DFT results

compound  space group  method  remark  result
Gd3Sc3TeO12  R3, no. 146  MACE-MPA-0 (machine-learned potential)  -  atomic volume 13.1 Å³ per atom
MgCd2STe2  P3m1, no. 156  PBEsol  doubtful  mean electronic dielectric constant ε_∞ 7.503; polarization-averaged long-wavelength refractive index 2.739
Ti2TaNbGe2  P-4m2, no. 115  HSE06  -  calculated energy gap 0.00 eV
Cu2InAlO4  P2/m  HSE06  -  calculated energy gap 2.52 eV
RbSrSbCl6  P312  HSE06  -  formation enthalpy -1.76 eV per atom
Ba4Zn2AsP3  Cm, no. 8  HSE06  -  highest zone-center phonon frequency of the computed cell 269.3 cm⁻¹; formation energy referenced to the Ibam phases of Ba2ZnAs2 and Ba2ZnP2 1.871 meV/atom
ZrVGa  P4/nmm  r2SCAN  -  formation enthalpy -0.45 eV per atom
Pb3SnS4  C2/m  AM05  -  formation enthalpy -0.47 eV per atom
MgHfIrTl  F-43m, no. 216  PBEsol+D3(BJ)-ATM  -  elastic modulus C44 94.27 GPa; Poisson's ratio (Voigt–Reuss–Hill average) 0.387
WRuIrRh  F222  PBEsol  -  electronic density of states near the Fermi level (within about 0.4 eV) 0.779 states/eV per atom; highest zone-center phonon frequency of the computed cell 231.4 cm⁻¹
ZnAg3Zr4Bi4  I4mm, no. 107  r2SCAN  -  atomic volume 23.8 Å³ per atom
Bi4O4TeS  Cmmm, no. 65  DD-r2SCANH  -  calculated lowest direct bandgap 1.890 eV